Computed values

| Crystal | Space group | Case | Method | Result |
|---|---|---|---|---|
| V2Pt3Se5Te5 | P1 | neutral Te interstitial, 30-atom cell, from the pure elements | rVV10 | defect formation energy 2.79 eV |
| Ca4Pt4SiGe3 | R3 | - | SevenNet-l3i5 (machine-learned potential) | energy of formation -0.90 eV per atom |
| Ti7CN6 | C2/m, #12 | neutral titanium vacancy defect (site 4 of 4), cell size N_atoms = 42 | HSEsol | density of states within about 0.4 eV of the Fermi level 0.256 states/eV per atom |
| wurtz-stannite Cu2CdSnS4 | - | bismuth on the cadmium site, substitution level 1/4 | DFT-PBEsol | substitution energy 1.83 eV |